{"formula": "BaNi2P2", "sg": "I4/mmm", "xc": "DFT-r2SCAN", "ε′(633 nm)": -0.66, "imaginary dielectric function ε2(633 nm)": 5.5}
{"formula": "Ta-Nb-W compound Ta₄Nb₂W₅", "sg": "P-1, no. 2", "xc": "DFT-r2SCAN", "ε′(633 nm)": -2.8, "imaginary dielectric function ε2(633 nm)": 22}
{"formula": "Ho-Ni-Ga compound Ho₆Ni₂Ga", "sg": "Immm, no. 71", "xc": "DFT-r2SCAN", "ε′(633 nm)": -3.9, "imaginary dielectric function ε2(633 nm)": 21}
{"formula": "La-Mg-Ag compound La₆MgAg₅", "sg": "Immm, no. 71", "xc": "DFT-r2SCAN", "ε′(633 nm)": -4.0, "imaginary dielectric function ε2(633 nm)": 12}